At the DFT (PBEsol) level, Ge on the B site in AlB$_3$N$_4$ [P$\bar{4}$3m] (on 1 of 12 sublattice sites) shows a substitutional energy of 4.80 eV.

At the r2SCAN+D3(BJ) level, Bi substituting for Te in MgCd3Se2Te2 [Cmm2] (1 in 8) shows a total spin magnetic moment of the cell of 1 Bohr magnetons and a maximum atom-resolved spin moment of 0.279 Bohr magnetons.

According to DFT (PBEsol), I on the Se site in Cu$_2$HgGeS$_2$Se$_2$ [C2] (on 1 of 8 sublattice sites) has a substitutional energy of 0.75 eV.

At the DFT (r2SCAN) level, the (110) surface of WAu [Pm-3m] (13.6 Å film) shows an average distance from each atom to its closest neighbor of 2.746 Å, a slab thickness d between the centres of the outermost atoms of 12.34 Å and a minimum atomic pair distance r$_{min}$ of 2.727 Å.

According to hybrid DFT (HSE06), Ge$_3$Zr$_2$TiO$_9$ [P3] has a calculated maximum bandgap in the neighbourhood of the Fermi energy of 3.613 eV and a calculated electronic gap between occupied and empty levels of 3.613 eV.

At the DFT (r2SCAN) level, CaInO$_2$Cl(100) [C2/m] (slab thickness = 10.8 Å) shows an ionisation energy of 6.64 eV.

At the HSE06+D3(BJ) level, a 2D slab of Sr$_2$FeO$_3$Br [P4/nmm] (number of layers: 2) shows a magnetization M of 0.71 μB per atom.

According to DFT (PBEsol), FePt$_4$Zn [P4/mmm] has a bulk modulus B$_0$ of 240 GPa.

According to SevenNet-l3i5 (machine-learned potential), SnGe$_4$ [I4$_1$/a] has an elastic stiffness constant C$_{44}$ of 21.34 GPa, a polycrystalline Poisson's ratio ν (Hill average) of 0.337, a calculated Vickers hardness (empirical relation) of 3.046 GPa, a longitudinal acoustic velocity (polycrystalline average) of 3.950 km s⁻¹, an aggregate shear-wave velocity V$_S$ of 1.960 km s⁻¹ and a Debye characteristic temperature from elastic data of 221.4 K.

According to GAM, Cd$_7$S$_4$Se$_3$ [R3m] has a calculated maximum bandgap in the neighbourhood of the Fermi energy of 0.954 eV and a calculated electronic gap between occupied and empty levels of 0.954 eV.

According to PET-OMat-S (machine-learned potential), Sr$_2$IrGa$_2$(010) [C2/m] (slab thickness = 8.7 Å) has a surface energy σ of 0.65 J m-2.

According to r2SCAN-L, A15 W3Si [Pm-3n] has an electronic density of states near the Fermi level (within about 0.4 eV) of 0.434 states/eV per atom.